According to DFT-r2SCAN, Cu2MoO4 (Fddd) has a theoretical bandgap of 1.59 eV. At the r2SCAN+rVV10 level, Ag2PbTe3 (Immm) shows a heat of formation of -0.12 eV per atom. According to r2SCAN+rVV10, YPd (Cmcm) has a net spin moment of 0.00 μ_B/atom. According to DFT-r2SCAN, TaAu5 (C2/m) has a density of 18.29 g/cm3, an energy above the convex hull of competing phases of 72 meV/atom, a cohesive energy (E_coh) of 4.16 eV per atom and a density of states at the Fermi level of 0.37 per eV per atom. At the DFT-r2SCAN level, Li2PbGeS4 (I-42m) shows a density of 4.18 g/cm3, an energy above the convex hull of competing phases of -14 meV/atom and a cohesive energy (E_coh) of 3.66 eV per atom. When Li2PbGeS4 (I-42m) is measured, the density is 4.244 g/cm³ (tetragonal, 173 K, calculated from X-ray cell). At the DFT-r2SCAN level, Mg8GaSb7F40 (P1) shows a heat of formation of -3.04 eV per atom. At the r2SCAN+rVV10 level, Tl2Cu2Hf3Se8 (C2/m) shows a bulk modulus B_0 of 39 GPa. At the DFT-r2SCAN level, interstitial C (C_i) in Pd2Te (Pnma) shows a binding energy E_b of one inserted C atom of -3.00 eV, an excess volume of the cell with one added C atom over the pristine cell of 11.5 Å3 and a change in total magnetization of the cell upon insertion of one C atom of 0.00 μ_B. According to DFT-HSE06, Hf2ON2 (P1) has a theoretical bandgap of 3.07 eV. According to DFT-r2SCAN, ScFe6Sn6 (P6/mmm) has a bulk modulus B_0 of 107 GPa. At the r2SCAN+rVV10 level, AuB26N27 (Cm) shows a density of 2.83 g/cm3, an energy above the convex hull of competing phases of 131 meV/atom and a cohesive energy (E_coh) of 6.73 eV per atom. At the DFT-r2SCAN level, V2Ru3Be(10-12) surface (P-3m1) shows a surface energy γ of 3.05 J m⁻². According to DFT-PBEsol, NiAs-type titanium arsenide(10-12) surface (P63/mmc) has a surface energy γ of 1.57 J m⁻². At the DFT-r2SCAN level, Sr3Ni4Zn4 (I-43m) shows an atomic volume of 19.4 Å³ per atom. At the DFT-r2SCAN level, natisite-type lithium vanadyl silicate shows a lowest zone-center optical phonon frequency of 107 cm-1 and a maximum zone-center phonon frequency without the nonanalytic correction of 1004 cm-1. According to DFT-HSE06, Rb2SiAs2 (Ibam) has a net spin moment of 0.00 μ_B/atom.